| compound | symmetry | method | result |
|---|---|---|---|
| Ti2MoAu2 | Cmmm | r2SCAN meta-GGA | mean net atomic charge of Ti from Bader analysis 1.30 e; mean net atomic charge of Mo from Bader analysis -0.98 e; mean net atomic charge of Au from Bader analysis -0.81 e |
| Zr8Ni3Ag | P4/mmm | r2SCAN meta-GGA | Zr 4d PDOS per atom integrated over occupied states 3.1; occupied Zr 4d band centre relative to E_F -1.70 eV; Ni 3d PDOS per atom integrated over occupied states 8.8; occupied Ni 3d band centre relative to E_F -2.24 eV; Ag 4d PDOS per atom integrated over occupied states 9.7; occupied Ag 4d band centre relative to E_F -5.34 eV |
| TiVZn2 | P4/mmm | r2SCAN meta-GGA | cell volume per atom 14.5 Å^3/atom |
| Rb4CdV5O15Cl | P4 | r2SCAN meta-GGA | energy offset between the first and second valence bands 0.02 eV |